DFT (r2SCAN) predicts that SnRh$_{2}$LaSb (No. 129) has an elastic constant C$_{66}$ of 31.7 GPa. DFT (r2SCAN) gives IrNiHf$_{4}$ (No. 97) a quadrupole asymmetry parameter for iridium of 0.00, a magnitude of C$_{Q}$(Ir) of 232 MHz and a highest Ir NQR frequency of 116 MHz. DFT (r2SCAN) predicts that the 193Ir Mössbauer spectrum of Ca2MnIrO6 (C2/m) has an iridium quadrupole splitting Δ of -3.01 mm/s, an EFG tensor eigenvalue V$_{zz}$ for Ir of -19.5 ×10²¹ V/m² and a quadrupole asymmetry parameter for iridium of 0.09. DFT (r2SCAN) gives Ir$_{2}$MgSi$_{2}$ (No. 139) a magnitude of C$_{Q}$(Ir) of 663 MHz and a highest Ir NQR frequency of 331 MHz. DFT (r2SCAN) predicts that the 197Au Mössbauer spectrum of La3Au2 (C2/m) has a gold quadrupole splitting Δ of 3.25 mm/s, an EFG tensor eigenvalue V$_{zz}$ for Au of 29.4 ×10²¹ V/m² and a quadrupole asymmetry parameter for gold of 0.50. DFT (r2SCAN) predicts that IrCr (No. 65) has an EFG tensor eigenvalue V$_{zz}$ for Ir of 8.02 ×10²¹ V/m² and a quadrupole asymmetry parameter for iridium of 0.59. hybrid DFT (HSE06) gives an Al$_{\mathrm{Sn}}$ center in kesterite-type copper magnesium tin selenide a (1-/0) CTL above the VBM of 0.05 eV and a (1-/0) CTL below the CBM of 0.92 eV. DFT (r2SCAN) predicts that CrCu$_{6}$O$_{8}$ (No. 225) has an average spin moment m$_{s}$ per Cu site including the moments it induces of 0.78 Bohr magnetons and an average spin moment m$_{s}$ per Cr site including the moments it induces of 2.16 Bohr magnetons. DFT (r2SCAN) predicts that In$_{2}$IrMgBa (No. 123) has an EFG tensor eigenvalue V$_{zz}$ for Ir of 5.43 ×10²¹ V/m², a quadrupole asymmetry parameter for iridium of 0.00, a magnitude of C$_{Q}$(Ir) of 107 MHz and a highest Ir NQR frequency of 53.6 MHz. r2SCAN + SOC predicts that MnThSe3 (Cmcm) has a magneto-crystalline anisotropy energy density K$_{MCA}$ of 0.016 MJ/m³ and a magnetocrystalline anisotropy (MCA) of 0.012 meV per magnetic atom. DFT (r2SCAN) predicts that Y8PtAs3Se4 (R-3m) has a universal anisotropy of 0.98. DFT (r2SCAN) predicts that Sn$_{2}$In$_{3}$IrSc$_{3}$ (No. 189) has a magnitude of C$_{Q}$(Ir) of 89.3 MHz and a highest Ir NQR frequency of 44.6 MHz.